Task: estimate the rev-vdW-DF2 result for an ordered monolayer of the thiol C7H8S (R-SH → RS* + ½ H2, R = benzyl) on bare NiAl(110) (4.33 molecules per nm², 2 per cell).
Answer: number of adsorbate–surface bonds averaged over the molecules 2.5 per molecule, average S(molecule)–Ni(surface) bond distance 2.31 angstrom and average S(molecule)–Al(surface) bond distance 2.38 angstrom

Q: What does r2SCAN give for H diffusion along the Σ7 (321)[-111] symmetric tilt grain boundary in bcc Mo (remark: this method missed its lab check)?
A: The migration activation energy Em of the H interstitial along [1̄11] is 0.18 eV and the migration activation energy Em of the H interstitial along [14̄5] is 1.00 eV.

Q: What does r2SCAN+rVV10 give for the reaction Si-O + HBr → Si-Br + H-O of one molecule with one Si-O bond in non-crystalline La₂Si₂O₇ (product state for one 1.66 Å Si–O bond chosen for a low-energy transition state, attacked Si bonded to 4 O, leaving O bonded to 2 Si with a bond angle of 123°) (remark: a learned potential made the glass; other bonds change too)?
A: The Bader charge on Si at the site of attack is 3.10 e, the AIM charge on the departing oxygen atom is -1.49 e, the net atomic charge of the molecule's Br from Bader analysis is -0.70 e and the Bader charge on the transferred H atom is 0.64 e.

Q: What does RPBE on r2SCAN geometries give for an Auᵢ center in Mo₃Si (trimolybdenum silicide) [Pm3̄n] (remark: not checked against measurements; it pushes an atom of Si off its site)?
A: The heat of solution of Au from bulk gold is 6.90 eV.

Q: What does DD-PBE0 on HSE06 geometries give for the Zr_Hf–V_O center in ferroelectric orthorhombic hafnia (charge +1, spin 1/2, on the O site with 3 Hf at a mean 2.10 Å, about C1 symmetry, nucleus: O with 3 Hf at 2.05 to 2.14 Å, 3.2 Å from the atom with the most spin) (remark: the electron may be partly the host's own)?
A: The ¹⁷O isotropic hyperfine coupling constant is -12.2 MHz, the ¹⁷O anisotropic hfi parameter (A∥ − a)/2 is -3.84 MHz, the ¹⁷O quadrupolar coupling constant CQ is 1.30 MHz and the ∫(ρ↑ − ρ↓) dV over the atom's Voronoi cell is 0.047 electrons.

Q: What does r2SCAN+rVV10 with HSE06 band edges give for a Mgᵢ center in Al4 As1 Sb3 [P4̄3m] (atomically ordered alloy) (remark: a lower state may be missing; the guest may have taken a host atom's site; spin-orbit coupling matters here, and is left out)?
A: The (0/+2) charge transition level above the VBM is 0.95 eV and the (0/+2) charge transition level below the CBM is 0.48 eV.

Q: What does r2SCAN give for Zr diffusing interstitially in hafnon (hafnium orthosilicate) (path: the lowest for long-range travel along one line, charge +4) (remark: a rival form or path lies close; not checked against measurements)?
A: The lowest principal value of the elastic dipole difference, saddle point minus orientation-averaged ground state (positive = expansive) is -21.3 eV, the ΔP2 (ΔP1 ≤ ΔP2 ≤ ΔP3), principal values of the saddle-point elastic dipole minus the orientation-averaged ground-state dipole, positive = expansive is 7.0 eV and the largest eigenvalue of ΔPij = Pij(saddle) − ⟨Pij(ground state)⟩ averaged over orientations (positive for lattice expansion) is 12.1 eV.

Task: estimate the rev-vdW-DF2 result for H at a subsurface interstitial site of W(110) (hydrogen overlayer of 10.5 atoms/nm² (6 per cell), most loosely bound atom at its most stable interstitial site within a depth of 2.15 Å, others left adsorbed).
Answer: H vibrational frequency (lowest of three modes, frozen lattice) 949 cm-1, frequency ν of the second stiffest of the three localized H modes with the host held fixed 1396 cm-1 and vibrational wavenumber of H in the frozen host (highest of its three modes) 1578 cm-1

Q: What does RPBE on r2SCAN geometries give for Ge at an Ni site in a-Ni₆₀Nb₄₀ (mean value over the sites sampled) (remark: the same calculation in r2SCAN missed its lab check; a learned potential made the glass; only 2 sites gave a value; sites were chosen for an easy hop of the host's atom)?
A: The difference in vacancy-mediated diffusion activation energy from Ni self-diffusion, taken as barrier difference less vacancy binding energy is -0.30 eV.

Task: estimate the HSE06-D3(BJ) on r2SCAN+rVV10 geometries result for monolayer AlS (GaSe type) on monolayer PtS₂, antiparallel-stacked, AbC BaaB (sites labeled bottom to top, uppercase for anions and lowercase for cations, strained to the same lattice parameter) (remark: not checked against measurements; sensitive to the layer spacing, which this method didn't relax).
Answer: energy relative to AbC AccA stacking 7.13 meV per unit cell

Q: What does RPBE//rev-vdW-DF2 give for the elementary step CH₃OH* → CH₃O* + H* on CH₂CHCHCH₂-covered Ru(0001) with 2.0 preadsorbed CH₂CHCHCH₂ per nm² (slab area 1.02 × 10⁻¹⁴ cm² per cell) (remark: it binds differently on the clean surface)?
A: The ΔETS relative to the clean surface (gas-phase reference for both) is 0.13 eV.

Q: What does r2SCAN give for an excess nitrogen atom in a-W₆₄B₂₀N₁₆ (one supercell, lowest-energy site, W at 2.07, 2.08, 2.13, 2.25 and 2.32 Å) (remark: a most stable site has a host atom moved to another place, and a lower one may have been missed; a learned potential made the glass)?
A: The N vibrational frequency (frozen host, lowest of three modes) is 386 cm-1, the median of the three nitrogen vibration frequencies in the frozen-host approximation is 501 cm-1 and the vibrational frequency ν_max of N (highest of 3 modes, fixed host) is 542 cm-1.